{"formula": "TiMo3S4Te4", "sg": "P3m1", "case": "+1% uniaxial strain along [11-20]", "xc": "r²SCAN", "D(E) averaged from about 0.4 eV below to about 0.4 eV above EF [states/eV per atom]": 0.317}
{"formula": "HgMn3STe3", "sg": "C2", "xc": "GGA-PBEsol", "bulk modulus [GPa]": 42}
{"formula": "Hf2TiSnSe8", "sg": "C2/m, no. 12", "xc": "HSE06+D3(BJ)", "D(E) averaged from about 0.4 eV below to about 0.4 eV above EF [states/eV per atom]": 0.096}
{"formula": "Ti2Ag2C", "sg": "R-3m, no. 166", "xc": "MS-PBEl", "remark": "doubtful: it includes the strain energy of another functional's geometry", "formation energy from the elements [eV/atom]": -0.41}